formula	symmetry	method	remark	magnetic moment [μ_B/atom]
berthierite (FeSb2S4)	Pnma	LDA	-	0.00
L12-ordered IrMn3	-	r2SCAN	-	0.93
CsCl-type PdLu	Pm-3m	optB88-vdW	-	0.00
jamesonite FePb4Sb6S14	-	r2SCAN	in its own antiferromagnetic order	0.00
antiperovskite Ni3MgC	-	r2SCAN+rVV10	-	0.11
α-La	-	optB88-vdW	-	0.00
helvine (Mn4Be3Si3O12S)	-	optB86b-vdW	in its own antiferromagnetic order	0.00
filled skutterudite Ru4PrP12	-	AM05	4f moments left out	0.00
Gd(NO3)(OH)2	P21	revPBE	it relaxed far from the starting structure; in its own antiferromagnetic order	0.00
corundum-type Nb2Co4O9	-	r2SCAN+U	in its own antiferromagnetic order	0.00
Mn2BaP2	I4/mmm	revPBE+D3	-	0.58
In5RhCe	P4/mmm	MS2	in its own antiferromagnetic order	0.00
AuBe5-type ZrNi5	F-43m	rVV10	-	0.08
A15 Nb3Ge	Pm-3n	r2SCAN+D3	-	0.12
CuCd(SeO3)2	P21/c	AM05	in its own antiferromagnetic order	0.00
Cd2Re2O7	Fd-3m	HSEsol	-	0.36